First-principles data

| Crystal | System | Functional | Remark | Result | experiment |
|---|---|---|---|---|---|
| hexagonal Ti(101̄0)/tetragonal CdAs₂(110) junction | - | r2SCAN+rVV10 | this method failed a lab check: work of separation | work of separation W_sep 3.07 J/m^2 | - |
| I41/amd MoB(001) on F-43m GaP(110) | - | r2SCAN+rVV10 with HSE06 band edges | this method failed a lab check: a barrier's change between two metals on one substrate | n-type SBH 0.72 eV; p-type SBH 1.50 eV | - |
| C2/m TiO(001) on R-3c Al6Ge5(11-20) | - | r2SCAN+rVV10 | - | smallest cross-interface atomic separation 1.83 Å; interface dipole barrier -1.57 eV | - |
| Ni(111) on CeO2(111) (fluorite structure) | - | r2SCAN+rVV10 | this method failed a lab check: a work of adhesion's change between two substrates | work of separation W_sep 1.86 J/m^2; work of adhesion (capped at twice the metal surface energy) 1.86 J/m^2; θc 104 degrees | - |
| cubic PtAl(110)/orthorhombic SrZrO₃(001) junction | - | r2SCAN+rVV10 | - | smallest cross-interface atomic separation 1.74 Å; interface dipole barrier 1.76 eV | - |
| cubic YZn(111)/hexagonal Pt₂Si₃(0001) junction | - | r2SCAN+rVV10 | - | work of separation W_sep 3.11 J/m^2; smallest cross-interface atomic separation 2.36 Å; contact potential difference -0.75 eV | - |
| Ag(111) on FeB-type HfSi(111) | - | r2SCAN+rVV10 | - | work of separation W_sep 2.25 J/m^2; work of adhesion (capped at twice the metal surface energy) 2.25 J/m^2; θc 36 degrees; equilibrium interface separation deq 1.52 Å | - |
| Cmcm YGe(010) on P-3c1 Mg4Nb2O9(0001) | - | r2SCAN+rVV10 with HSE06 band edges | this method failed a lab check: a barrier's change between two metals on one substrate | n-type SBH 0.40 eV; p-type SBH 4.85 eV | - |
| ZnO(101̄0) with an Au₃In overlayer | - | r2SCAN with HSE06 band edges | this method failed its lab check | n-type SBH 0.00 eV; p-type SBH 2.50 eV | - |
| cubic SrTiO₃(110) covered by orthorhombic LaFeO₃(100) | - | r2SCAN+rVV10 with HSE06 band edges | - | Ev(LaFeO₃) - Ev(SrTiO₃) 0.65 eV; Ec(LaFeO₃) - Ec(SrTiO₃) 0.97 eV | - |
| cubic GaSb(100) covered by zinc-blende ZnTe(100), coincidence cell 2 | - | r2SCAN+rVV10 with HSE06 band edges | this method missed its lab check | Ec(ZnTe) - Ec(GaSb) 0.91 eV | the interface of GaSb with ZnTe: conduction band offset 1.25 eV (ZnTe's edge is the higher, (110) face, crystalline ZnTe on GaSb(110), photoemission) |
| Si(001) with an Er₃Si₅ overlayer, with Pt segregated at the interface | - | r2SCAN with HSE06 band edges | this method failed its lab check; 4f levels left out | n-type SBH 0.23 eV; p-type SBH 0.89 eV | - |
| cubic CdS(110) covered by α-CdP₂(100) | - | r2SCAN+rVV10 with HSE06 band edges | - | Ev(CdP₂) - Ev(CdS) 0.99 eV; Ec(CdP₂) - Ec(CdS) 0.99 eV | - |
| chalcopyrite CuAlTe₂(110)/tetragonal CsAuCl₃(112) junction | - | r2SCAN+rVV10 | - | work of separation W_sep 0.58 J/m^2; smallest cross-interface atomic separation 2.15 Å; interface dipole barrier -0.77 eV | - |
| Al(111) contact to monolayer InSe | - | r2SCAN+rVV10 | - | rigid work of separation 0.343 J/m^2; interfacial separation d_int 3.239 Å; contact work function 4.156 eV; VL shift on addition of the two-dimensional layer 0.145 eV | - |
| P6/mmm TaB2(10-11) on Pnnm In4Te3(010) | - | r2SCAN+rVV10 with HSE06 band edges | this method failed a lab check: a barrier's change between two metals on one substrate | n-type SBH 0.40 eV; p-type SBH 0.07 eV | - |
| Ni(001) on HfO₂(101) (tetragonal zirconia type) | - | r2SCAN+rVV10 | - | equilibrium interface separation deq 1.55 Å | - |
| Pd₃Mn/a-HfO₂ | - | r2SCAN | a learned potential made the glass | vacuum work function of the separated metal slab 4.648 eV; unrelaxed work of adhesion 1.493 J/m^2 | - |
| film of a-Lu₀.₉Zr₀.₁O₁.₅₅ on GaN | - | r2SCAN with hybrid band edges | a learned potential made the glass | Ev(GaN) - Ev(Lu₀.₉Zr₀.₁O₁.₅₅) 1.212 eV | - |
| ZnO(0001) with a Rh₂Sn overlayer | - | r2SCAN | - | specific interfacial energy 1.27 J/m^2 | - |
| CsCl-type NdHg(100)/monoclinic Li₃TaO₄(001) junction | - | r2SCAN+rVV10 | - | smallest cross-interface atomic separation 2.46 Å; interface dipole barrier 0.64 eV | - |
| TaN(101̄0) [P6̄2m]/orthorhombic Ag₃Sn(100) junction | - | r2SCAN+rVV10 | - | work of separation W_sep 2.70 J/m^2; smallest cross-interface atomic separation 2.38 Å; contact potential difference -0.90 eV | - |
| Ge(111) with a ScP overlayer | - | r2SCAN with HSE06 band edges | this method failed its lab check | n-type SBH 0.16 eV; p-type SBH 0.49 eV | - |
| c-BN(001) with a CuGa₂ overlayer | - | r2SCAN with HSE06 band edges | this method failed its lab check | n-type SBH 2.87 eV; p-type SBH 2.91 eV | - |
| Ni(111) on molybdenum disilicide-type MoSi₂(110) | - | r2SCAN+rVV10 | - | equilibrium interface separation deq 2.00 Å | - |
| cubic RuAl(110)/hexagonal BaAgSb(112̄0) stack | - | r2SCAN+rVV10 with HSE06 band edges | this method failed a lab check: a barrier's change between two metals on one substrate | n-type SBH 0.33 eV; p-type SBH 0.03 eV | - |
| cubic SrTiO₃(100) covered by rock-salt MgO(100) | - | r2SCAN+rVV10 | this method missed its lab check | Ev(MgO) - Ev(SrTiO₃) -0.22 eV; Ec(MgO) - Ec(SrTiO₃) 3.32 eV | the interface of MgO with SrTiO3: valence band offset 0 eV (in size) |
| Ni impurity at the W site of the WSi₂(110)/Si(111) heterointerface | areal density 1.95 × 10¹⁴ cm⁻² | HSE06 | another sort of site lies lower; a lone dopant may differ; an idealized interface; the same calculation in r2SCAN failed its lab check | ΦBn 0.44 eV; ΦBp 0.72 eV | - |
| 2L-NbOsTe₄ | - | r2SCAN+rVV10 | - | layer-breathing force constant per unit area (Kz) 57.7 GPa/nm; shear stiffness 25.0 GPa/nm; spacing between the closest atomic planes of the two layers 2.563 Å | - |
| P-3m1 PtSe2(0001) on I41/a BaWO4(101) | - | r2SCAN+rVV10 | this method failed a lab check: work of separation | work of separation W_sep 0.27 J/m^2 | - |
| InAlP₂(001) with a WRh₃ overlayer | - | r2SCAN with HSE06 band edges | this method failed its lab check | n-type SBH 1.31 eV; p-type SBH 0.92 eV | - |
| tetragonal TaO₂(100)/tetragonal Sr₄As₂O(001) junction | - | r2SCAN+rVV10 | this method failed a lab check: work of separation | work of separation W_sep 1.21 J/m^2 | - |